Computed values

## SrReF6 (R-3m)
TM results
remark: doubtful
electron effective mass: 4.91 m₀

## LaBi2 (Cmcm)
LDA results
calculated energy band gap: 0.00 eV

## CaRhIn2 (No. 63)
r2SCAN results
calculated energy band gap: 0.00 eV

## LiAcFeH6 (No. 156)
PBEsol results
remark: doubtful
orientationally averaged effective hole mass (harmonic average): 6.061 m₀

## CuPbF6 (No. 163)
SevenNet-0 (machine-learned potential) results
frequency of the lowest Γ-point optical mode (negative values denote imaginary frequencies): 52.74 cm⁻¹

## AlSBr (No. 160)
r2SCAN0 results
calculated energy band gap: 4.61 eV

## HfZrTaS6 (No. 156)
MACE-MPA-0 (machine-learned potential) results
remark: doubtful: it includes the strain energy of another functional's geometry
enthalpy of formation: -1.34 eV per atom

## Mg4PdHg2 (No. 166)
PBEsol results
enthalpy of formation: -0.38 eV per atom